DFT results

Task: estimate the r2SCAN+rVV10 result for P63/mmc AuSn(10-10) on Fm-3m Ba2MgWO6(100).
Answer: shortest distance across 2.14 Å and interface dipole 2.72 eV

Task: estimate the r2SCAN+rVV10 result for Fm-3m PtSn2(111) on R-3m SmSI(0001).
Answer: shortest distance across 3.93 Å and interface dipole 0.22 eV